Computed values

## CuHfNS (#166), (11-20) facet, t_film = 9.0 Å
HSE12 results
ionisation energy: 5.97 eV

## MgC2 (P42/mnm), (100) surface, 7.8 Å film
r2SCAN+rVV10 results
ionisation energy: 6.51 eV

## ordered Cd0.8Hg0.2S0.2Te0.8 (#160), (11-20) facet, t_film = 9.0 Å
DFT-LDA results
ionisation energy: 5.50 eV

## SrMnZrN3, thin film exposing the (110) face, around 9 Å in thickness, indices relative to the ordered structure's axes, outermost Sr exchanged for Ba
r2SCAN meta-GGA results
remark: doubtful
ionisation energy: 2.52 eV

## IrP2 (#14), (010) facet, t_film = 14.5 Å
HSE06 hybrid DFT results
ionisation energy: 5.23 eV

## ZnVO3 (#2), (001) facet, t_film = 10.0 Å
MS1 results
ionisation energy: 5.49 eV

## InGa2AlSe6 (C2/c), (001) surface, 9.8 Å film
r2SCAN meta-GGA results
ionisation energy: 6.25 eV

## CdHgZn2Te4 (Cm), (010) surface, 6.6 Å film
PBEsol+D3(BJ) results
ionisation energy: 5.39 eV